Relaxed structures from a DFT study of Y on Al's site in Al4Sb3As (P-43m)

They can include metastable forms and reference structures, such as a clean host or a free molecule. Learned potentials proposed many of the starting structures, and made any amorphous part.

A periodic cell (Al23As6Sb18Y, charge -4), relaxed in HSE06 with forces of up to 0.11 eV/Å left:
48
Lattice="-6.0351 -6.0351 6.0351 -6.0351 6.0351 6.0351 -6.0351 0 -12.0703" pbc="T T T"
Al -7.206 -1.296 -10.485
Sb -9.028 0.016 -9.06
Al -7.442 1.497 -7.535
Al -10.533 -1.395 -7.429
As -6.024 -0.013 -6.093
As -12.041 0.033 -5.99
Sb -8.973 2.973 -5.977
Sb -9.093 -3.021 -5.907
Y -11.196 -5.105 -5.202
Al -7.459 -1.44 -4.593
Al -4.657 1.472 -4.65
Al -13.477 -1.408 -4.482
Al -10.586 1.467 -4.522
Sb -11.963 -3.047 -3.066
Sb -3.091 0.104 -3.068
Sb -6.014 -2.978 -2.955
Sb -9.022 -0.011 -2.971
Sb -15.067 0.028 -2.939
Sb -12.036 2.948 -2.893
Al -10.521 4.574 -1.451
Al -4.464 -1.46 -1.4
Al -16.563 -1.449 -1.353
Al -10.666 -1.435 -1.432
Al -7.465 1.474 -1.414
Al -13.536 1.484 -1.318
Sb -9.061 -2.97 0.021
As -6.001 -0.011 -0.03
As -12.086 -0.013 0.099
Sb -9.004 3.024 0.091
Al -4.571 1.425 1.441
Al -7.471 -1.393 1.456
Al -10.624 1.464 1.505
Al -13.574 -1.419 1.577
Al -7.443 4.626 1.569
Sb -5.973 -2.901 3.001
Sb -15.193 0.122 2.97
Sb -5.944 2.998 3.044
Sb -12.053 -3 3.059
Sb -9.032 0.033 3.075
Al -7.598 -4.343 4.469
Al -10.645 -1.387 4.645
Al -13.575 1.45 4.581
Al -7.456 1.504 4.655
As -6.756 5.556 5.212
Sb -9.083 -2.913 6.108
As -12.103 0.052 6.084
Sb -8.953 3.066 6.209
Al -10.594 1.451 7.528

A periodic cell (Al23As6Sb18Y, charge -3, atomic moments summing to 0.3 μB), relaxed in HSE06 with forces of up to 0.14 eV/Å left:
48
Lattice="-6.0351 -6.0351 6.0351 -6.0351 6.0351 6.0351 -6.0351 0 -12.0703" pbc="T T T"
Sb -9.029 0.045 -9.054
Al -7.446 1.526 -7.509
Al -10.544 4.48 -7.521
Al -10.541 -1.417 -7.433
As -6.018 0.024 -6.065
As -12.045 0.024 -5.998
Sb -9.004 3.02 -5.969
Sb -9.076 -3.002 -5.908
Y -11.128 -5.04 -5.069
Al -7.457 -1.415 -4.588
Al -4.606 1.468 -4.616
Al -13.48 -1.427 -4.497
Al -10.599 1.469 -4.539
Al -13.42 4.604 -4.471
Sb -11.972 -3.003 -3.023
Sb -6.023 -2.974 -2.972
Sb -9.021 0.013 -2.978
Sb -3.036 0.098 -3.021
Sb -15.072 0.036 -2.949
Sb -12.025 2.997 -2.923
Al -4.501 -1.455 -1.429
Al -10.649 -1.397 -1.419
Al -7.46 1.489 -1.425
Al -10.535 4.628 -1.448
Al -13.536 1.513 -1.346
Sb -9.064 -2.958 0.023
As -6.013 -0.013 -0.038
As -12.084 0.029 0.077
Sb -9.035 3.026 0.061
Al -4.566 1.421 1.397
Al -7.473 -1.407 1.46
Al -10.622 1.471 1.507
Al -7.479 4.612 1.524
Al -13.557 -1.376 1.562
Sb -12.055 -2.994 3.031
Sb -5.989 -2.922 3.016
Sb -15.138 0.148 3.013
Sb -5.992 2.95 2.974
Sb -9.04 0.023 3.064
Al -7.503 -4.41 4.56
Al -10.643 -1.409 4.631
Al -13.54 1.48 4.619
Al -7.464 1.488 4.639
As -6.605 5.491 5.388
Sb -9.063 -2.937 6.078
As -12.101 0.036 6.083
Sb -9.032 3.011 6.154
Al -10.636 1.44 7.535

A periodic cell (Al23As6Sb18Y, charge -1, atomic moments summing to 0.3 μB), relaxed in HSE06 with forces of up to 0.11 eV/Å left:
48
Lattice="-6.0351 -6.0351 6.0351 -6.0351 6.0351 6.0351 -6.0351 0 -12.0703" pbc="T T T"
Al -10.577 -1.427 -7.485
Al -7.48 1.496 -7.501
Sb -8.937 -2.893 -6.051
As -6.016 0.041 -6.066
As -12.061 -0.005 -6.023
Sb -9.05 3.031 -6.019
Y -10.813 -4.797 -4.879
Al -7.425 -1.377 -4.573
Al -10.608 1.455 -4.592
Al -4.59 1.469 -4.623
Al -13.5 -1.457 -4.536
Sb -3.064 0.007 -3.068
Sb -6.041 -3.007 -3.009
Sb -15.095 0.004 -2.972
Sb -9.04 0.019 -3.009
Sb -12.042 3.025 -3.03
Sb -12.025 -2.948 -2.947
Al -4.572 -1.47 -1.464
Al -7.473 1.462 -1.451
Al -10.59 4.607 -1.454
Al -10.606 -1.387 -1.401
Al -13.497 1.49 -1.44
Sb -9.041 -2.984 0.014
As -12.072 0.037 0.038
As -6.032 -0.026 -0.033
Sb -9.071 2.997 0.004
Al -4.578 1.418 1.38
Al -13.528 -1.412 1.491
Al -7.47 -1.447 1.466
Al -10.618 1.453 1.486
Al -7.511 4.56 1.456
Sb -6.046 2.924 2.941
Sb -12.06 -3.016 3.009
Sb -6.021 -3.005 3.041
Sb -9.049 -0.01 3.034
Sb -3.003 0.029 2.978
Sb -15.016 0.048 3.106
Al -7.558 -4.56 4.522
Al -4.596 4.457 4.498
Al -10.623 -1.454 4.598
Al -7.48 1.44 4.601
Al -13.475 1.469 4.657
As -6.387 5.668 5.695
Sb -9.042 -3.002 6.042
Sb -9.132 2.925 6.044
As -12.076 -0.027 6.08
Al -10.66 1.402 7.532
Al -7.582 4.464 7.488

A periodic cell (Al23As6Sb18Y, charge +1, atomic moments summing to 0.7 μB), relaxed in DD-RSH-CAM with forces of up to 0.12 eV/Å left:
48
Lattice="-6.0351 -6.0351 6.0351 -6.0351 6.0351 6.0351 -6.0351 0 -12.0703" pbc="T T T"
Al -7.522 1.386 -7.426
Sb -8.955 -2.909 -6.085
As -12.026 0.014 -6.061
As -5.995 0.008 -6.022
Sb -9.047 3.044 -6.017
Y -10.905 -4.538 -4.581
Al -7.444 -1.43 -4.556
Al -10.592 1.442 -4.566
Al -4.566 1.484 -4.586
Sb -3.044 -0.024 -3.069
Sb -6.03 -3.007 -2.995
Sb -15.085 0.021 -3
Sb -9.033 0.007 -3.008
Sb -12.047 3.025 -3.042
Sb -12.303 -2.703 -2.699
Al -4.573 -1.461 -1.463
Al -13.488 1.481 -1.456
Al -7.472 1.466 -1.45
Al -10.586 4.55 -1.436
Al -10.557 -1.328 -1.316
Sb -9.029 -3.003 0.016
As -6.011 -0.004 -0.015
Sb -9.038 2.995 0.018
As -12.069 0.079 0.084
Al -4.55 1.445 1.404
Al -7.484 4.572 1.435
Al -13.499 -1.445 1.497
Al -7.463 -1.449 1.459
Al -10.585 1.491 1.517
Sb -6.032 2.959 2.938
Sb -12.047 -3.022 3.029
Sb -6.016 -3.021 3.013
Sb -9.023 -0.008 3.022
Sb -2.985 0.008 2.964
Sb -15.034 -0.023 3.103
Al -7.537 -4.598 4.48
Al -4.534 -1.443 4.534
Al -4.571 4.482 4.476
Al -10.59 -1.449 4.566
Al -13.497 1.47 4.608
Al -7.472 1.456 4.559
As -6.207 5.806 5.803
Sb -9.019 -3.022 6.005
As -12.053 -0.016 6.04
Sb -9.087 2.961 6.003
Al -7.514 -1.386 7.424
Al -10.628 1.441 7.477
Al -7.547 4.478 7.455

A periodic cell (Al23As6Sb18Y), relaxed in DD-RSH-CAM with forces of up to 0.12 eV/Å left:
48
Lattice="-6.0351 -6.0351 6.0351 -6.0351 6.0351 6.0351 -6.0351 0 -12.0703" pbc="T T T"
Al -7.516 1.491 -7.482
Sb -8.918 -2.858 -6.118
As -6.017 0.042 -6.052
As -12.063 0.019 -6.029
Sb -9.066 3.039 -6.02
Y -10.676 -4.691 -4.666
Al -13.542 -1.414 -4.558
Al -7.44 -1.388 -4.561
Al -10.602 1.47 -4.571
Al -4.566 1.477 -4.608
Sb -3.059 -0.012 -3.075
Sb -6.033 -3.001 -3.006
Sb -15.101 0.02 -2.981
Sb -9.036 0.031 -3.007
Sb -12.057 3.037 -3.039
Sb -12.133 -2.869 -2.894
Al -4.573 -1.463 -1.464
Al -13.487 1.487 -1.463
Al -7.482 1.476 -1.455
Al -10.581 -1.391 -1.403
Al -10.603 4.551 -1.42
Sb -9.025 -2.986 0.018
As -12.059 0.034 0.042
As -6.029 -0.008 -0.017
Sb -9.058 2.989 0.025
Al -4.57 1.44 1.412
Al -13.483 -1.481 1.481
Al -7.473 -1.445 1.48
Al -10.605 1.466 1.504
Al -7.502 4.561 1.452
Sb -12.029 -3.031 3.027
Sb -6.027 -3.011 3.039
Sb -9.047 -0.005 3.035
Sb -3.004 0.026 2.979
Sb -6.046 2.956 2.957
Sb -14.934 -0.101 3.181
Al -7.566 -4.592 4.499
Al -4.603 4.493 4.498
Al -10.593 -1.459 4.593
Al -4.559 -1.408 4.554
Al -13.472 1.48 4.641
Al -7.493 1.455 4.58
As -6.261 5.811 5.809
Sb -9.031 -3.016 6.04
Sb -9.113 2.957 6.028
As -12.053 -0.016 6.073
Al -10.632 1.436 7.528
Al -7.577 4.495 7.467

A periodic cell (Al23As6Sb18Y, charge +2), relaxed in DD-RSH-CAM:
48
Lattice="-6.0351 -6.0351 6.0351 -6.0351 6.0351 6.0351 -6.0351 0 -12.0703" pbc="T T T"
Al -10.603 -1.436 -7.469
Al -7.54 1.541 -7.507
Sb -9.038 -2.987 -6.005
As -12.046 0.022 -6.012
As -6.129 0.095 -5.982
Sb -9.09 3.095 -6.017
Al -13.479 -1.457 -4.555
Al -10.608 1.499 -4.571
Al -4.567 1.495 -4.61
Y -10.517 -5.085 -4.508
Al -7.536 -1.431 -4.549
Sb -3.082 0.005 -3.073
Sb -12.104 3.061 -3.056
Sb -12.027 -3.01 -2.99
Sb -6.052 -3 -3.02
Sb -15.038 0.015 -2.995
Sb -9.075 0.038 -3.013
Al -10.593 -1.442 -1.458
Al -4.584 -1.435 -1.46
Al -7.476 1.467 -1.503
Al -13.532 1.52 -1.448
Al -10.842 4.613 -1.372
Sb -8.985 3.115 -0.062
Sb -9.035 -2.974 0.017
As -6.031 0.032 -0.022
As -12.042 0.06 -0.015
Al -13.441 -1.468 1.416
Al -1.558 -1.452 1.43
Al -7.457 -1.421 1.45
Al -4.565 1.481 1.409
Al -10.636 1.494 1.471
Al -7.457 4.633 1.482
Sb -12.011 -2.983 3.046
Sb -6.021 -2.976 3.023
Sb -3.041 0.043 3.014
Sb -9.011 0.059 2.978
Sb -6.043 2.986 2.977
Sb -14.71 -0.359 3.532
Al -7.576 -4.52 4.473
Al -10.564 -1.392 4.598
Al -7.457 1.466 4.602
Al -13.368 1.522 4.778
As -6.275 5.899 5.785
Sb -9.022 -2.975 6.024
Sb -9.082 2.998 5.999
As -11.942 0.02 6.151
Al -10.548 1.498 7.573
Al -10.627 -1.475 10.519

A periodic cell (Al23As6Sb18Y, charge -2), relaxed in DD-RSH-CAM with forces of up to 0.12 eV/Å left:
48
Lattice="-6.0351 -6.0351 6.0351 -6.0351 6.0351 6.0351 -6.0351 0 -12.0703" pbc="T T T"
Al -7.477 1.471 -7.488
Sb -8.951 -2.894 -6.091
As -12.064 0.007 -6.03
As -5.983 0.015 -6.047
Sb -9.028 3.003 -6.014
Y -10.885 -4.758 -4.904
Al -7.45 -1.405 -4.583
Al -10.601 1.458 -4.579
Al -4.548 1.459 -4.585
Al -13.544 -1.448 -4.541
Sb -6.044 -2.995 -3.002
Sb -15.12 0.009 -2.969
Sb -9.033 0.012 -3.004
Sb -3.007 0.045 -3.003
Sb -12.042 3.007 -3.013
Sb -12.086 -2.924 -2.932
Al -4.556 -1.463 -1.475
Al -13.506 1.481 -1.452
Al -7.466 1.472 -1.466
Al -10.562 4.589 -1.459
Al -10.62 -1.393 -1.42
Sb -9.068 -2.981 0.005
As -12.074 0.042 0.047
As -6.026 -0.015 -0.041
Sb -9.047 3.001 0.018
Al -7.483 -1.456 1.444
Al -4.56 1.44 1.375
Al -13.525 -1.426 1.499
Al -10.613 1.471 1.5
Al -7.509 4.577 1.487
Sb -6.033 2.918 2.938
Sb -12.051 -3.015 3.003
Sb -6.046 -2.985 3.019
Sb -9.058 -0.017 3.019
Sb -2.984 0.029 2.954
Sb -15.041 0.046 3.066
Al -4.546 -1.42 4.543
Al -4.551 4.402 4.494
Al -7.465 -4.512 4.618
Al -10.639 -1.443 4.601
Al -7.494 1.444 4.577
Al -13.524 1.477 4.629
As -6.337 5.574 5.724
Sb -9.063 -2.982 6.02
Sb -9.135 2.917 6.039
As -12.101 0.008 6.082
Al -10.674 1.429 7.541
Al -7.578 4.415 7.506

A periodic cell (Al23As6Sb18Y, charge -4), relaxed in DD-RSH-CAM:
48
Lattice="-6.0351 -6.0351 6.0351 -6.0351 6.0351 6.0351 -6.0351 0 -12.0703" pbc="T T T"
Al -7.252 -1.285 -10.461
Al -7.541 1.543 -7.496
Al -10.58 -1.423 -7.449
As -6.071 0.017 -6.094
Sb -9.053 -3.013 -5.965
As -12.048 0.042 -5.989
Sb -9.074 3.077 -5.982
Y -11.034 -4.994 -4.848
Al -4.654 1.466 -4.665
Al -7.473 -1.451 -4.586
Al -13.517 -1.422 -4.531
Al -10.603 1.511 -4.518
Sb -3.119 0.037 -3.128
Sb -6.025 -2.976 -2.961
Sb -12.076 -2.949 -2.955
Sb -15.061 0.035 -2.969
Sb -9.039 0.008 -3.002
Sb -6.02 2.995 -2.984
Sb -12.055 2.968 -2.902
Al -4.491 -1.47 -1.422
Al -10.641 -1.397 -1.419
Al -7.49 1.455 -1.434
Al -10.562 4.55 -1.413
Al -13.505 1.469 -1.346
Sb -9.071 -2.976 0.009
As -6.02 -0.036 -0.041
As -12.067 0.015 0.125
Sb -9.019 2.999 0.069
Al -7.5 -1.409 1.447
Al -4.558 1.412 1.405
Al -10.6 1.479 1.542
Al -7.46 4.601 1.509
Al -13.539 -1.445 1.573
Sb -6.005 -2.92 2.974
Sb -3.036 0.025 3.031
Sb -6.003 2.941 2.964
Sb -15.058 0.022 3.124
Sb -9.029 0.013 3.079
Al -7.614 -4.443 4.364
Al -4.558 4.528 4.482
Al -10.614 -1.435 4.619
Al -13.51 1.466 4.635
Al -7.468 1.492 4.642
As -6.483 5.764 5.393
Sb -9.043 -2.987 6.048
As -12.033 0.027 6.098
Sb -8.947 3.087 6.159
Al -10.557 1.49 7.526

A periodic cell (Al23As6Sb18Y, charge -3, atomic moments summing to 0.3 μB), relaxed in DD-RSH-CAM with forces of up to 0.13 eV/Å left:
48
Lattice="-6.0351 -6.0351 6.0351 -6.0351 6.0351 6.0351 -6.0351 0 -12.0703" pbc="T T T"
Al -10.581 -1.406 -7.503
Al -7.505 1.518 -7.464
Sb -8.978 -2.917 -6.061
As -6.025 0.026 -6.057
As -12.041 0.03 -6.009
Sb -9.051 3.065 -5.991
Y -10.837 -4.767 -4.758
Al -7.464 -1.403 -4.572
Al -10.592 1.503 -4.557
Al -4.603 1.473 -4.611
Al -13.524 -1.425 -4.54
Sb -3.076 0.018 -3.066
Sb -6.05 -2.977 -2.983
Sb -15.093 0.021 -2.963
Sb -9.038 0.033 -2.996
Sb -6.017 3.007 -3.002
Sb -12.041 3.065 -3.025
Sb -12.093 -2.895 -2.898
Al -4.559 -1.465 -1.448
Al -10.618 -1.357 -1.394
Al -13.491 1.514 -1.449
Al -7.47 1.464 -1.437
Al -10.567 4.583 -1.426
Sb -9.073 -2.975 0.018
As -6.03 -0.032 -0.008
Sb -9.039 3.001 0.038
As -12.07 0.084 0.066
Al -4.562 1.442 1.402
Al -7.496 -1.462 1.473
Al -13.505 -1.414 1.519
Al -10.603 1.489 1.532
Al -7.49 4.578 1.491
Sb -6.036 -2.986 3.04
Sb -2.985 0.052 2.987
Sb -6.028 2.941 2.971
Sb -14.993 0.019 3.138
Sb -9.047 -0.012 3.05
Al -7.581 -4.526 4.509
Al -4.578 4.485 4.524
Al -10.621 -1.452 4.612
Al -7.476 1.443 4.597
Al -13.494 1.492 4.668
As -6.364 5.747 5.694
Sb -9.047 -2.988 6.05
As -12.06 0.005 6.1
Sb -9.098 2.945 6.054
Al -7.546 4.517 7.488
Al -10.641 1.438 7.559

A periodic cell (Al23As6Sb18Y, charge -1, atomic moments summing to 0.3 μB), relaxed in DD-RSH-CAM with forces of up to 0.12 eV/Å left:
48
Lattice="-6.0351 -6.0351 6.0351 -6.0351 6.0351 6.0351 -6.0351 0 -12.0703" pbc="T T T"
Al -7.51 1.486 -7.483
Sb -8.916 -2.866 -6.135
As -6.014 0.025 -6.058
As -12.06 0.009 -6.024
Sb -9.062 3.037 -6.027
Y -10.727 -4.703 -4.751
Al -13.537 -1.447 -4.552
Al -7.443 -1.403 -4.576
Al -10.6 1.473 -4.582
Al -4.577 1.461 -4.61
Sb -3.066 -0.015 -3.066
Sb -6.047 -3.011 -3.012
Sb -15.111 0.004 -2.984
Sb -9.047 0.007 -3.019
Sb -12.056 3.036 -3.046
Sb -6.011 3.002 -3.015
Sb -12.113 -2.906 -2.906
Al -4.589 -1.475 -1.471
Al -13.493 1.483 -1.48
Al -7.487 1.451 -1.464
Al -10.604 -1.399 -1.408
Al -10.591 4.56 -1.435
Sb -9.051 -2.999 0.005
As -12.072 0.04 0.034
As -6.032 -0.017 -0.02
Sb -9.055 2.983 0.017
Al -4.572 1.438 1.398
Al -13.504 -1.457 1.485
Al -7.491 -1.463 1.461
Al -10.612 1.458 1.495
Al -7.507 4.56 1.456
Sb -6.051 2.936 2.949
Sb -6.047 -3.015 3.034
Sb -9.05 -0.015 3.026
Sb -3.001 0.028 2.969
Sb -14.978 -0.051 3.141
Al -7.571 -4.58 4.513
Al -4.56 -1.416 4.545
Al -4.602 4.465 4.496
Al -10.611 -1.458 4.59
Al -7.491 1.439 4.581
Al -13.49 1.465 4.639
As -6.291 5.763 5.779
Sb -9.046 -3.015 6.027
Sb -9.124 2.937 6.022
As -12.064 -0.016 6.078
Al -10.647 1.428 7.531
Al -7.584 4.477 7.466
